Computed values

rhombohedral Li4HgP2 (space group R3m) by r2SCAN => mass density 4.42 g cm⁻³, energy above the convex hull of competing phases 24 meV per atom, E_coh per atom 2.54 eV per atom
hexagonal Ra2Pt2I (space group P63/mmc) by r2SCAN+rVV10 => mass density 9.18 g cm⁻³, energy above the convex hull of competing phases -20 meV per atom, E_coh per atom 4.57 eV per atom, density of states at the Fermi level 0.60 per eV per atom
rhombohedral Mg3Ti2B2O4 (space group R-3m) by r2SCAN => mass density 4.19 g cm⁻³, E_coh per atom 5.88 eV per atom, density of states at the Fermi level 0.145 per eV per atom
tetragonal NaLaTe2 (space group P-421m) by r2SCAN => mass density 4.81 g cm⁻³, E_coh per atom 3.96 eV per atom
RbTlCl (space group Cmcm) by r2SCAN+rVV10 => mass density 5.31 g cm⁻³, energy above the convex hull of competing phases 102 meV per atom, E_coh per atom 2.92 eV per atom, density of states at the Fermi level 0.22 per eV per atom
YSiH (space group Cmcm) by r2SCAN => mass density 4.33 g cm⁻³, energy above the convex hull of competing phases -43 meV per atom, density of states at the Fermi level 0.12 per eV per atom
tetragonal Li2V8Au3H7 (space group I-4m2) by PBEsol => mass density 8.59 g cm⁻³, density of states at the Fermi level 0.38 per eV per atom
YCd3 (space group Cmcm) by r2SCAN => mass density 7.58 g cm⁻³, E_coh per atom 2.16 eV per atom, density of states at the Fermi level 0.438 per eV per atom
monoclinic CuHgAlBr6 (space group C2) by r2SCAN+D4 => mass density 4.62 g cm⁻³
anatase titanium dioxide by r2SCAN => mass density 3.88 g cm⁻³, energy above the convex hull of competing phases -151 meV per atom, E_coh per atom 6.78 eV per atom [experiment: density = 3.9 g/cm³ (anatase), cohesive energy = 6.5625 eV per atom (anatase, 0 K)]
triclinic NbS2Cl2 (space group P-1) by r2SCAN+D4 => mass density 3.38 g cm⁻³, energy above the convex hull of competing phases -48 meV per atom [experiment: NbS2Cl2 (monoclinic, C2/m): density = 3.45 g/cm³ (X-ray density)]
hexagonal Sr2Cu2I (space group P-6m2) by r2SCAN => mass density 4.88 g cm⁻³, energy above the convex hull of competing phases -34 meV per atom, E_coh per atom 3.20 eV per atom, density of states at the Fermi level 0.44 per eV per atom